First-principles data

* silver (Ag) in Fm-3m, cubic, Al replacing Ag at the coherent twin interface with (111) twin plane: r²SCAN (VASP) (remark: this method missed its lab check) change in the fault energy per 1% of sites (estimated for a dilute random solution) -0.7 mJ/m²